Crystal, System, Functional, Remark, Reaction energy for uptake of the ligand [eV]
α-AlF3(01-12) at its sixfold site, "reaction Al(NMe3)* + NMe3(g) → Al(NMe3)2* at a top Al atom (originally bonded to 6 F), 1.92 nm² cell", HSE06-D3(BJ)//r²SCAN+rVV10, not checked against measurements; a state may be metastable, 0.31
fluorinated (-111) surface of monoclinic HfO2 with 18.3 F atoms per nm², "reaction Hf(OCH3)* + F* + Si(CH3)3(OCH3)(g) → Hf(OCH3)2* + SiF(CH3)3(g) at a top Hf atom (originally bonded to 6 F; already out on the surface, 6.3 Å from its lattice site), in a rebuilt form of the surface, 1.31 nm² cell", r²SCAN+rVV10, "not checked against measurements; includes a rearrangement of the surface; the surface has many rebuilt forms, and lower ones may exist; the surface is metastable, as it has a lower form", -0.37